| formula | space group | case | method | result |
|---|---|---|---|---|
| ZrK₂S₃ | Cmcm, #63 | ISPIN = 1 | r2SCAN | formation energy -1.72 eV/atom |
| tetragonal SnBaF₄ | - | - | rev-vdW-DF2, an upper bound | depth of the polar well 0.0 meV per atom; barrier to reversing the polarisation 0.0 meV per atom |